| crystal | case | functional | remark | CTL (+2/0) relative to the o-HfO$_2$ VBM [eV] |
|---|---|---|---|---|
| O vacancy close to the o-HfO$_2$(100)/a-SiO$_2$ heterointerface | within a-SiO$_2$, 5.7 Å beyond interface 1, first shell of 2 Si | TASK | one site in one model; includes a wider rearrangement of the stack; the same calculation in HSE06 missed its lab check | 2.17 |